First-principles data

With PBEsol on HSE06 geometries, we obtain for substitutional Cr on the Ge site in tetragonal GeO2 (charge +1, spin 1/2, about D2h symmetry, nucleus: O with 3 Ge at 1.88 to 1.90 Å, 3.44 Å from the atom with the most spin, mean of 4 alike) an a_iso(¹⁷O) of -3.90 MHz, a ¹⁷O anisotropic hfi parameter (A∥ − a)/2 of -1.09 MHz, a ¹⁷O quadrupolar coupling constant CQ of 7.83 MHz and a net spin within the atom's Voronoi cell of 0.004 electrons. Calculations on substitutional Cr on the Zr site in monoclinic ZrO2 (charge -2, spin 2, about C1 symmetry, nucleus: O with 3 Zr at 2.06 to 2.15 Å, 3.32 Å from the atom with the most spin) with DD-PBE0 on HSE06 geometries yield an a_iso(¹⁷O) of -1.15 MHz, a ¹⁷O anisotropic hfi parameter (A∥ − a)/2 of -0.52 MHz, a ¹⁷O quadrupolar coupling constant CQ of -0.62 MHz and a net spin within the atom's Voronoi cell of 0.014 electrons. Calculations on a vacancy of O next to a vacancy of O in ZrSiO4 [I41/amd] (charge +1, spin 1/2, about C2v symmetry, nucleus: O with 1 Si at 1.65 Å and 2 Zr at 2.15 to 2.29 Å, 1.65 Å from the atom with the most spin, mean of 2 alike) with hybrid DFT (HSE06) yield an a_iso(¹⁷O) of -1.98 MHz, a ¹⁷O anisotropic hfi parameter (A∥ − a)/2 of -4.59 MHz, a ¹⁷O quadrupolar coupling constant CQ of -2.59 MHz, a quadrupolar asymmetry parameter ηQ of 0.34, a net spin within the atom's Voronoi cell of 0.027 electrons and a site-projected net spin of p character (PAW sphere) of 0.019 electrons. Calculations on substitutional vanadium on the Hf site in baddeleyite-type HfO2 (charge 0, spin 1/2, about C1 symmetry, nucleus: O with 1 V at 1.84 Å and 2 Hf at 2.14 to 2.18 Å, 1.84 Å from the atom with the most spin) with PBEsol on HSE06 geometries yield an a_iso(¹⁷O) of 5.87 MHz, a ¹⁷O anisotropic hfi parameter (A∥ − a)/2 of -5.69 MHz, a ¹⁷O quadrupolar coupling constant CQ of -2.13 MHz and a net spin within the atom's Voronoi cell of -0.002 electrons. Calculations on the complex formed by substitutional Ge on the Y site and an interstitial H atom in C-type Y2O3 (charge -1, spin 1/2, on the Y site with 6 O at a mean 2.28 Å, about C1 symmetry, nucleus: O with 1 H at 0.99 Å and 3 Y at 2.28 to 2.38 Å, 3.23 Å from the atom with the most spin) with hybrid DFT (HSE06) (remark: this charge is never the stable one) yield an a_iso(¹⁷O) of -36.3 MHz, a ¹⁷O anisotropic hfi parameter (A∥ − a)/2 of -6.35 MHz, a ¹⁷O quadrupolar coupling constant CQ of -6.96 MHz, a quadrupolar asymmetry parameter ηQ of 0.02, a net spin within the atom's Voronoi cell of 0.038 electrons and a net s-electron spin within the atom's projector augmented-wave sphere of 0.004 electrons. With DD-PBE0 on HSE06 geometries, we obtain for substitutional Sc on the Hf site in zircon-type HfSiO4 (charge 0, spin 1/2, about C1 symmetry, nucleus: O with 1 Si at 1.63 Å, 1 Sc at 2.17 Å and 1 Hf at 2.20 Å, 2.62 Å from the atom with the most spin) (remark: a lower, rearranged state exists) an a_iso(¹⁷O) of -7.09 MHz, a ¹⁷O anisotropic hfi parameter (A∥ − a)/2 of -3.14 MHz and a net spin within the atom's Voronoi cell of 0.016 electrons. Calculations on the complex formed by substitutional Mg on the Al site and an interstitial Cu atom in alpha-Al2O3 [R-3c] (charge +1, spin 1/2, about C1 symmetry, nucleus: O with 3 Al at 1.86 to 2.04 Å, 1 Cu at 1.95 Å and 1 Mg at 2.08 Å, 1.95 Å from the atom with the most spin) with PBEsol on HSE06 geometries yield an a_iso(¹⁷O) of -27.1 MHz, a ¹⁷O anisotropic hfi parameter (A∥ − a)/2 of -16.8 MHz, a ¹⁷O quadrupolar coupling constant CQ of -2.28 MHz and a net spin within the atom's Voronoi cell of 0.095 electrons. Calculations on Li on Mg's site in MgO [Fm-3m] (charge +1, spin 1, about Cs symmetry, nucleus: O with 6 Mg at 2.08 to 2.14 Å, 2.95 Å from the atom with the most spin, mean of 2 alike) with PBEsol on HSE06 geometries (remark: HSE06, which gave the structure, may spread the hole too far) yield an a_iso(¹⁷O) of -0.59 MHz, a ¹⁷O anisotropic hfi parameter (A∥ − a)/2 of -2.76 MHz, a ¹⁷O quadrupolar coupling constant CQ of -0.61 MHz and a net spin within the atom's Voronoi cell of 0.043 electrons. Calculations on the complex formed by substitutional F on the O site and substitutional Li on the Ga site in β-Ga2O3 [C2/m] (charge +2, spin 3/2, on the Ga site with 4 O at a mean 1.84 Å and the O site with 4 Ga at a mean 2.01 Å, about Cs symmetry, nucleus: O with 3 Ga at 1.86 to 1.97 Å, 4.91 Å from the atom with the most spin, mean of 2 alike) with PBEsol on HSE06 geometries (remark: the ground state is unsure) yield an a_iso(¹⁷O) of -9.72 MHz, a ¹⁷O anisotropic hfi parameter (A∥ − a)/2 of -10.5 MHz, a ¹⁷O quadrupolar coupling constant CQ of 2.33 MHz and a net spin within the atom's Voronoi cell of 0.194 electrons. Calculations on F on O's site next to Ti on Hf's site in HfZrO4 [Pc] (polar orthorhombic phase, Hf and Zr in alternate (001) planes, charge 0, spin 1/2, on the O site with 2 Hf and 1 Zr at a mean 2.11 Å, about C1 symmetry, nucleus: O with 1 Ti at 2.08 Å, 2 Zr at 2.12 to 2.24 Å and 1 Hf at 2.22 Å, 2.08 Å from the atom with the most spin) with r2SCAN on HSE06 geometries (remark: in a test radical the isotropic part was over 25% off the all-electron value) yield an a_iso(¹⁷O) of 2.24 MHz and a ¹⁷O anisotropic hfi parameter (A∥ − a)/2 of -1.54 MHz. Calculations on substitutional vanadium on the Sn site in cassiterite (SnO2) (charge 0, spin 1/2, about D2h symmetry, nucleus: O with 3 Sn at 2.05 to 2.06 Å, 3.63 Å from the atom with the most spin, mean of 4 alike) with DD-PBE0 on HSE06 geometries yield an a_iso(¹⁷O) of -0.72 MHz, a ¹⁷O anisotropic hfi parameter (A∥ − a)/2 of -0.21 MHz, a ¹⁷O quadrupolar coupling constant CQ of 6.73 MHz and a net spin within the atom's Voronoi cell of 0.000 electrons. With PBEsol on HSE06 geometries, we obtain for the complex formed by substitutional Zr on the La site and the O vacancy in hexagonal La2O3 (charge -2, spin 3/2, on the O site with 4 La at a mean 2.39 Å, about C3v symmetry, nucleus: O with 5 La at 2.44 to 2.80 Å, 5.24 Å from the atom with the most spin, mean of 3 alike) an a_iso(¹⁷O) of 0.51 MHz, a ¹⁷O anisotropic hfi parameter (A∥ − a)/2 of 0.08 MHz, a ¹⁷O quadrupolar coupling constant CQ of 0.72 MHz and a net spin within the atom's Voronoi cell of -0.001 electrons. With r2SCAN on HSE06 geometries, we obtain for F on O's site next to S on O's site in α-quartz SiO2 [P3221] (charge 0, spin 1/2, about C1 symmetry, nucleus: O with 2 Si at 1.62 to 1.64 Å, 1.64 Å from the atom with the most spin) (remark: this charge is never the stable one; in a test radical the isotropic part was over 25% off the all-electron value) an a_iso(¹⁷O) of -39.5 MHz and a ¹⁷O anisotropic hfi parameter (A∥ − a)/2 of -10.8 MHz. With hybrid DFT (HSE06), we obtain for substitutional Mn on the Ti site in rutile TiO2 [P4_2/mnm] (charge -1, spin 2, about D2h symmetry, nucleus: O with 2 Ti at 1.86 to 1.87 Å and 1 Mn at 2.09 Å, 2.09 Å from the atom with the most spin, mean of 2 alike) an a_iso(¹⁷O) of -14.1 MHz, a ¹⁷O anisotropic hfi parameter (A∥ − a)/2 of -1.03 MHz, a ¹⁷O quadrupolar coupling constant CQ of -1.54 MHz, a quadrupolar asymmetry parameter ηQ of 0.66, a net spin within the atom's Voronoi cell of 0.038 electrons and a net s-electron spin within the atom's projector augmented-wave sphere of 0.006 electrons.